InP (indium phosphide), C(P) defect / HSE06 hybrid DFT / r_min(C–In), charge state q = -1 2.23 Å / carbon displacement from the lattice site in the -1 charge state 0.00 Å
zinc-blende InSb (F-43m), C on Sb's site / HSE06 hybrid DFT / r_min(C–In), charge state q = -1 2.28 Å / carbon displacement from the lattice site in the -1 charge state 0.01 Å